| crystal | space group | system | method | minimum vertical CB to CB+1 spacing near the CBM (non-SOC HSE06, up to 5 eV) [eV] |
|---|---|---|---|---|
| rhombohedral InZn7Mg6Te7Se7 | R3 | carriers: electrons | HSE06 | 0.76 |